Computed values

A neutral Se vacancy in CsGaSe2 (space group C2/c) (32-atom cell) was studied in HSE, where its theoretical largest energy gap near the Fermi level equals 2.741 eV and its theoretical energy separation between the highest filled and lowest empty states equals 2.741 eV.
Within HSE, MgHgZn2Se3S (space group Cm) is found to have a mean interatomic distance between selenium and its 4 nearest neighbouring atoms of 2.541 Å and a mean interatomic distance between sulfur and its 4 nearest neighbouring atoms of 2.460 Å.
Within MS1, the (110) surface of K₂PdF₄ (potassium tetrafluoropalladate(II)) (space group #12) (5.0 Å thick film) (remark: doubtful: it includes the strain energy of another functional's geometry) is found to have a γ_surf of 0.32 J/m².
Within GGA-PBEsol, LuY₂Fe₆Co₃ (space group #166) is found to have an enthalpy of formation of -0.10 eV/atom.
Within r²SCAN, a (110)-oriented slab of Hf₂Au₃Cu (thickness ≈ 7 Å, Pd substituted for the outermost Au) is found to have a work function of 4.24 eV.
Within vdW-DF-C09, Sc₄GeS₃ (space group #139) is found to have a density of states within about 0.2 eV of the Fermi energy of 0.381 states/eV per atom.
Within r²SCAN, MgTi₂Rh₃ (space group #123) is found to have an a-axis lattice constant of 3.110 Å and a unit-cell parameter c of 9.199 Å.
Mg₅Zr₄ (100) (space group #139) (9.8 Å thick film) was studied in DFT-LDA (remark: doubtful: it includes the strain energy of another functional's geometry), where its γ_surf equals 1.14 J/m².
Within PET-OMat-S (machine-learned potential), MgGaAlSe₂STe (space group #1) is found to have a Voigt–Reuss–Hill shear modulus of 18.26 GPa, a Young's modulus E in the Hill approximation of 46.21 GPa, a maximum zone-centre vibrational frequency of the computational cell of 395.6 cm⁻¹, an E_mix (ref. MgGaAlSe₃Te and MgGaAlS₃Te, both P1) of 1.767 meV per atom, a Poisson's ratio (Hill) of 0.265 and a longitudinal acoustic velocity (polycrystalline average) of 3.860 km s⁻¹.
Within r²SCAN, Li at the Mg position (Li_Mg) in MgLaAu₄Zn₂ (space group #166) (1 out of 4) is found to have an a-axis lattice constant of 4.467 Å, a unit-cell parameter c of 26.84 Å, an average bond length at the dopant site (8 nearest neighbors) of 2.695 Å and a ΔV/V (per-atom volumes) of -0.980 %.
Within DFT-LDA, Ca₅Au₄In (101) (space group #123) (10.5 Å thick film) (remark: doubtful: it includes the strain energy of another functional's geometry) is found to have a γ_surf of 1.09 J/m².
Mg₄ScZn₅ (101) (space group #123) (12.8 Å thick film) was studied in r²SCAN, where its γ_surf equals 1.15 J/m².
NiPd₇Al₈ (space group #146) was studied in GGA-PBEsol, where its mean atomic volume equals 14.0 Å3/atom.
La₄Y₂SbP₃ (space group #38) was studied in r²SCAN, where its mean interatomic distance between phosphorus and its 9 nearest neighbouring atoms equals 3.170 Å.
A neutral N vacancy in Mn2RuC6N6 (space group P-31m) (30-atom cell) was studied in r²SCAN (remark: doubtful), where its mean radial shift ⟨Δr⟩ of the defect's first neighbours (negative if inward) equals -0.246 Å and its maximum host-atom displacement equals 1.034 Å.
The (001) surface of valentinite (antimony sesquioxide) (8.1 Å thick film) was studied in r²SCAN, where its average nearest-neighbor distance ⟨d_NN⟩ equals 1.991 Å, its slab thickness d between the centres of the outermost atoms equals 7.615 Å and its shortest nearest-neighbor distance equals 1.951 Å.